Computed values

Crystal	Symmetry	Theory	Remark	Energy of mixing from BeO and MgO in the P63mc structure [meV/atom]
MgBeO$_{2}$	Cm	r2SCAN	doubtful: it includes the strain energy of another functional's geometry	151.0